First-principles data

formula, symmetry, system, theory, remark, d_NN(Er–O) at q = +2 [Å], "distance of the Er atom from the lattice site, charge +2 [Å]", d_NN(Er–O) at q = +1 [Å], "distance of the Er atom from the lattice site, charge +1 [Å]", d_NN(Er–O) at q = 0 [Å], "distance of the Er atom from the lattice site, charge 0 [Å]"
GaInO4Zn, "R3m, No. 160", Er_Ga center, DD-RSH-CAM, this charge state isn't settled, 2.04, 0.46, 2.09, 0.05, 2.11, 0.04